When diethylzinc adsorbed on a full inhibitor layer of aniline (bound by aniline → C6H6N* + ½ H2; 2.6 per nm²), less one molecule per cell, on bare (110) face of molybdenum (1.54 nm² supercell) is calculated with r²SCAN+rVV10, the shortest distance from the molecule's C to the surface's Mo is 2.57 angstrom, the shortest distance from the molecule's Zn to the surface's Mo is 2.59 angstrom, the precursor Zn height above the top non-hydrogen atom of the undisturbed layer is -0.2 angstrom and the net Bader charge of the adsorbed molecule is -0.52 e.